1. tetragonal MoSrO4, Sn dopant on a Mo site, 1-in-4 replacement: r2SCAN total magnetic moment per cell 1.999 Bohr magnetons, highest spin magnetic moment among all atomic sites 0.688 Bohr magnetons